{"formula": "reaction Ru(MeCp)2(g) + 6 N2H4(g) → Ru(s) + 12 HCN(g) + 13 H2(g)", "xc": "r²SCAN+rVV10//rev-vdW-DF2", "remark": "this method missed its lab check, putting depositions too far uphill", "electronic energy of reaction [eV]": 16.29, "Gibbs free energy of reaction at 200 °C and 1 bar partial pressure of each gas [eV]": 0.48, "Gibbs free energy of reaction at 300 °C and 1 bar partial pressure of each gas [eV]": -2.06, "Gibbs free energy of reaction at 400 °C and 1 bar partial pressure of each gas [eV]": -4.64}
{"formula": "reaction Mo(PhMe)2(g) + 14 O2(g) → Mo(s) + 14 CO2(g) + 8 H2(g)", "xc": "optB88-vdW//rev-vdW-DF2", "remark": "this method missed its lab check, putting depositions too far uphill", "electronic energy of reaction [eV]": -55.62, "Gibbs free energy of reaction at 200 °C and 1 bar partial pressure of each gas [eV]": -60.40, "Gibbs free energy of reaction at 300 °C and 1 bar partial pressure of each gas [eV]": -61.19, "Gibbs free energy of reaction at 400 °C and 1 bar partial pressure of each gas [eV]": -62.00}
{"formula": "reaction Rh(Me-amd)(CO)2(g) + 5/2 O3(g) → Rh(s) + 2 HCN(g) + 3 CO(g) + 5/2 O2(g) + CH4(g) + 3/2 H2O(g)", "case": "Me-amd: N,N'-dimethylacetamidinate", "xc": "rev-vdW-DF2", "remark": "this method missed its lab check, putting depositions too far uphill", "electronic energy of reaction [eV]": -3.83, "Gibbs free energy of reaction at 200 °C and 1 bar partial pressure of each gas [eV]": -8.75, "Gibbs free energy of reaction at 300 °C and 1 bar partial pressure of each gas [eV]": -9.69, "Gibbs free energy of reaction at 400 °C and 1 bar partial pressure of each gas [eV]": -10.63}